Calculated properties

## KGeH3 (potassium germyl) [Pnma]
DFT-r2SCAN results
r²SCAN bandgap excluding SOC: 3.34 eV

## TlPbAsF6 [P3]
DFT-r2SCAN results
r²SCAN bandgap excluding SOC: 4.03 eV

## Na2Ca3B5O8(SO4)2(OH)2Cl [C2/c]
DFT-r2SCAN results
r²SCAN bandgap excluding SOC: 6.37 eV

## InPO4 (indium phosphate) [Pnma]
DFT-r2SCAN results
r²SCAN bandgap excluding SOC: 3.74 eV
experiment: InPO4 (orthorhombic, Cmcm): band gap = 4.5 eV

## Rb2YBiSe4 [P2/m]
DFT-r2SCAN results
r²SCAN bandgap excluding SOC: 2.17 eV

## SrBiAlS4 [P21/m]
DFT-r2SCAN results
r²SCAN bandgap excluding SOC: 2.13 eV

## Tl3Ca2SbO6 [C2/m]
DFT-r2SCAN results
r²SCAN bandgap excluding SOC: 1.37 eV

## Cs2CeBr4Cl2 [C2/m]
DFT-r2SCAN results
r²SCAN bandgap excluding SOC: 1.44 eV

## C14H12CdO8S [P2/c]
DFT-r2SCAN results
r²SCAN bandgap excluding SOC: 3.64 eV

## Cs2Ge3Cl8 [C2/m]
DFT-r2SCAN results
r²SCAN bandgap excluding SOC: 3.07 eV

## ScSnO2F [P4mm]
DFT-r2SCAN results
r²SCAN bandgap excluding SOC: 2.48 eV

## Li2Mg2(SO4)3 [Pbcn]
DFT-r2SCAN results
r²SCAN bandgap excluding SOC: 6.53 eV

## C16H16BeN2O3 [P-1]
DFT-r2SCAN results
r²SCAN bandgap excluding SOC: 2.48 eV

## La2SbN [Pnma]
DFT-r2SCAN results
r²SCAN bandgap excluding SOC: 0.45 eV

## C30H30N4O8 [P-1]
DFT-r2SCAN results
r²SCAN bandgap excluding SOC: 1.71 eV

## Ga2Al2GeO8 [C2/m]
DFT-r2SCAN results
r²SCAN bandgap excluding SOC: 3.94 eV

## Ag8SeCl6 [R-3]
DFT-r2SCAN results
r²SCAN bandgap excluding SOC: 0.69 eV

## Pb2As3O6Cl [Pnma]
DFT-r2SCAN results
r²SCAN bandgap excluding SOC: 3.86 eV

## BaCuP [I41md]
DFT-r2SCAN results
r²SCAN bandgap excluding SOC: 0.38 eV

## Ra4CaCu2O6(CO3) [Amm2]
DFT-r2SCAN results
remark: Its Cu is formally divalent, but has no moment here. Opposed spins weren't tried, and may lie lower and have a far wider gap, so this state and its values may be false
r²SCAN bandgap excluding SOC: 0.45 eV

## calcium gallium phosphide CaGa2P2 [R-3m]
DFT-r2SCAN results
r²SCAN bandgap excluding SOC: 0.38 eV

## barium silver scandium fluoride BaAgScF6 [P-31c]
DFT-r2SCAN results
r²SCAN bandgap excluding SOC: 3.70 eV

## thallium lead yttrium chloride TlPbYCl6 [P-31c]
DFT-r2SCAN results
r²SCAN bandgap excluding SOC: 4.47 eV

## Cs2HfI5Cl [I4mm]
DFT-r2SCAN results
r²SCAN bandgap excluding SOC: 2.38 eV